DFT results

Formula & Space group & System & Method & Remark & Ionization energy [eV] \\
\hline
tetragonal BaSr2Ti2O7 & I4/mmm, no. 139 & (001)-oriented surface & r²SCAN & - & 3.94 \\
tetragonal ErAgTe2 & P-42_1m, no. 113 & (001)-oriented surface & r2SCAN+rVV10 & 4f levels left out & 5.36 \\
triclinic AgV2O6 & P-1, no. 2 & (01-1)-oriented surface & r²SCAN & - & 7.54 \\
monoclinic lead sesquioxide & P2_1/c, no. 14 & (100)-oriented surface & r²SCAN & - & 5.66 \\
trigonal ordered Ge0.5Si0.5O2 & P3_121, no. 152 & (01-12)-oriented surface & r²SCAN & - & 8.32 \\
rhombohedral LaAuO2 & R-3m, no. 166 & (01-12)-oriented surface & r²SCAN & - & 4.84 \\
cubic dysprosium oxide & Ia-3, no. 206 & (111)-oriented surface & r2SCAN+rVV10 & 4f levels left out & 5.73 \\
rhombohedral magnesium thiogallate & R-3m, no. 166 & (0001)-oriented surface & r2SCAN+rVV10 & - & 5.77 \\
orthorhombic In2SiO5 & Pnnm, no. 58 & (110)-oriented surface & r²SCAN & - & 6.98 \\
beta-potassium chromate & - & (001)-oriented surface, spin-unpolarized & r²SCAN & - & 5.63 \\
Ni3V2O8 & Cmce & (110) surface & r2SCAN+U+rVV10 & - & 7.52 \\
orthorhombic ordered Mg0.5Zn0.5O & Pmc2_1, no. 26 & (010)-oriented surface & r²SCAN & - & 6.51 \\